Calculated properties

According to MS1, InGa2BSb4 (No. 160) has a heat of formation of 0.15 eV/atom.
According to PET-OMAD-S (machine-learned potential), YZnAl (P63/mmc) has a heat of formation of -0.48 eV/atom.